Calculated properties

HSE06 on r2SCAN geometries gives an O atom (bonded to 2 In, 1 Ga and 1 Zn; 2.85 Å from the defect) at an O vacancy (charge 0; the missing O was bonded to 2 In and 2 Zn; nearest metals Zn at 1.5 Å, Zn at 1.9 Å, In at 1.9 Å, In at 2.4 Å and Ga at 3.5 Å) in InGaZnO4 quenched into the amorphous state at 270 K ps⁻¹ (remark: such values missed their lab check; a learned potential made the glass) an oxygen-17 quadrupolar coupling C_Q of -1.74 MHz. LAK on r2SCAN geometries gives an O atom (bonded to 2 Ga and 1 Zn; 3.53 Å from the defect) at an O vacancy holding one H (charge -1; as H on metal; the missing O was bonded to 1 In, 1 Ga and 1 Zn; nearest metals Ga at 1.7 Å, In at 2.1 Å, Zn at 2.5 Å, Ga at 2.9 Å and Ga at 3.1 Å) in amorphous In-Ga-Zn-O (In:Ga:Zn = 1:2:1) (remark: such values missed their lab check; a learned potential made the glass; it may ionize in a larger cell; metals trap two of the electrons, and in HSE06 such forms are almost never as stable as charge +1) an oxygen-17 quadrupolar coupling C_Q of 4.70 MHz. DFT (r2SCAN) predicts that an O atom (bonded to 2 In and 1 Ga; 2.70 Å from the defect) at interstitial H (charge -1; as H on metal; nearest metals In at 1.9 Å, In at 2.0 Å, In at 2.2 Å, Zn at 2.9 Å and Ga at 3.2 Å) in amorphous In-Ga-Zn-O (In:Ga:Zn = 2:2:1) (remark: such values missed their lab check; a learned potential made the glass; usually not the lowest form at this charge) has an oxygen-17 quadrupolar coupling C_Q of 4.74 MHz and an EFG asymmetry parameter η of 0.11. LAK on r2SCAN geometries predicts that an O atom (bonded to 4 In; 3.37 Å from the defect) at an O vacancy (charge +2; the missing O was bonded to 4 In; nearest metals In at 2.4 Å, Ga at 2.4 Å, In at 2.6 Å, In at 2.7 Å and In at 2.7 Å) in amorphous In-Ga-Zn-O (In:Ga:Zn = 3:1:1) (remark: such values missed their lab check; a learned potential made the glass; the structure isn't a minimum in HSE06) has an oxygen-17 quadrupolar coupling C_Q of -2.47 MHz. DFT (r2SCAN) gives an O atom (bonded to 2 Ga and 1 Zn; 3.80 Å from the defect) at an O vacancy (charge +2; the missing O was bonded to 1 In, 1 Ga and 1 Zn; nearest metals Ga at 2.3 Å, Zn at 2.4 Å, In at 2.5 Å, Ga at 2.7 Å and Zn at 3.2 Å) in amorphous In-Ga-Zn oxide (In:Ga:Zn = 1:3:6) (remark: such values missed their lab check; a learned potential made the glass) an oxygen-17 quadrupolar coupling C_Q of 6.10 MHz and an EFG asymmetry parameter η of 0.53. DFT (r2SCAN) gives an O atom (bonded to 1 In and 3 Zn at 1.94 to 2.17 Å) (the higher in coupling of 2 such) in a-In-Zn-O (cation ratio In:Zn = 1:5) (pristine, quenched model 1) (remark: such values missed their lab check; a learned potential made the glass) an oxygen-17 quadrupolar coupling C_Q of 2.69 MHz and an EFG asymmetry parameter η of 0.84. LAK on r2SCAN geometries gives an O atom (bonded to 1 In and 2 Ga; 2.91 Å from the defect) at interstitial H (charge -1; as a hydroxyl; nearest metals Ga at 2.5 Å, In at 2.6 Å, Ga at 2.6 Å, In at 2.8 Å and Ga at 2.9 Å) in amorphous In-Ga oxide (In:Ga = 1:2) (remark: such values missed their lab check; a learned potential made the glass; metals trap two of the electrons, and in HSE06 such forms are almost never as stable as charge +1; includes a lasting rearrangement of the glass) an oxygen-17 quadrupolar coupling C_Q of 4.43 MHz. DFT (r2SCAN) predicts that an O atom (bonded to 4 Zn; 3.08 Å from the defect) at interstitial H (charge +1; as a hydroxyl; nearest metals Zn at 2.3 Å, Ga at 2.4 Å, Ga at 2.7 Å, Zn at 2.8 Å and Zn at 3.2 Å) in amorphous In-Ga-Zn-O (In:Ga:Zn = 1:1:4) (remark: such values missed their lab check; a learned potential made the glass; includes a lasting rearrangement of the glass) has an oxygen-17 quadrupolar coupling C_Q of -2.62 MHz and an EFG asymmetry parameter η of 0.77. HSE06 on r2SCAN geometries predicts that an O atom (bonded to 1 In and 2 Ga; 3.94 Å from the defect) at an O vacancy holding one H (charge +1; as H on metal; the missing O was bonded to 2 In and 2 Ga; nearest metals Ga at 2.1 Å, In at 2.2 Å, In at 2.2 Å, Ga at 2.4 Å and In at 3.5 Å) in amorphous In-Ga-Zn-O (In:Ga:Zn = 3:2:1) (remark: such values missed their lab check; a learned potential made the glass) has an oxygen-17 quadrupolar coupling C_Q of 3.10 MHz. LAK on r2SCAN geometries gives an O atom (bonded to 2 In and 1 Ga; 3.29 Å from the defect) at an O vacancy (charge 0; the missing O was bonded to 2 In and 1 Ga; nearest metals Ga at 1.7 Å, In at 1.9 Å, In at 2.0 Å, Ga at 3.7 Å and In at 3.7 Å) in a-In-Ga-O (cation ratio In:Ga = 1:1) (remark: such values missed their lab check; a learned potential made the glass; the structure isn't a minimum in HSE06) an oxygen-17 quadrupolar coupling C_Q of 4.57 MHz. r2SCAN with semicore states predicts that an O atom (bonded to 1 In, 1 Ga and 2 Zn at 1.86 to 2.26 Å) in amorphous In-Ga-Zn-O (In:Ga:Zn = 1:1:2) (pristine, quenched model 2) (remark: such values missed their lab check; a learned potential made the glass) has an oxygen-17 quadrupolar coupling C_Q of -3.46 MHz. r2SCAN with semicore states gives an O atom (bonded to 2 In and 1 Zn at 1.99 to 2.09 Å) in amorphous In-Ga-Zn-O (In:Ga:Zn = 5:1:3) (pristine, quenched model 1) (remark: such values missed their lab check; a learned potential made the glass) an oxygen-17 quadrupolar coupling C_Q of 4.25 MHz. HSE06 on r2SCAN geometries gives an O atom (bonded to 3 In; 3.34 Å from the defect) at an O vacancy holding two H (charge +2; as one H on metal and a hydroxyl; the missing O was bonded to 2 In, 1 Ga and 1 Zn; nearest metals In at 2.0 Å, In at 2.2 Å, Ga at 2.2 Å, Zn at 2.9 Å and Ga at 3.4 Å) in amorphous In-Ga-Zn-O (In:Ga:Zn = 3:1:2) (remark: such values missed their lab check; a learned potential made the glass) an oxygen-17 quadrupolar coupling C_Q of 5.84 MHz. LAK on r2SCAN geometries predicts that an O atom (bonded to 4 In; 2.38 Å from the defect) at an O vacancy (charge +2; the missing O was bonded to 4 In; nearest metals In at 2.2 Å, In at 2.2 Å, In at 2.7 Å, In at 3.4 Å and In at 3.7 Å) in amorphous In-Ga-Zn oxide (In:Ga:Zn = 4:1:1) (remark: such values missed their lab check; a learned potential made the glass; includes a lasting rearrangement of the glass) has an oxygen-17 quadrupolar coupling C_Q of -2.91 MHz. LAK on r2SCAN geometries predicts that an O atom (bonded to 3 Ga; 3.85 Å from the defect) at interstitial H (charge +1; as a hydroxyl; nearest metals Ga at 2.5 Å, In at 2.6 Å, Zn at 2.7 Å, Ga at 2.9 Å and Ga at 3.3 Å) in amorphous In-Ga-Zn-O (In:Ga:Zn = 1:3:2) (remark: such values missed their lab check; a learned potential made the glass) has an oxygen-17 quadrupolar coupling C_Q of 5.37 MHz. DFT (r2SCAN) gives an O atom (bonded to 3 In; 2.72 Å from the defect) at an O vacancy (charge +2; the missing O was bonded to 3 In; nearest metals In at 2.2 Å, In at 2.3 Å, In at 2.3 Å, In at 3.6 Å and In at 3.6 Å) in a-In-Ga-O (cation ratio In:Ga = 3:1) (remark: such values missed their lab check; a learned potential made the glass) an oxygen-17 quadrupolar coupling C_Q of 2.82 MHz and an EFG asymmetry parameter η of 0.32.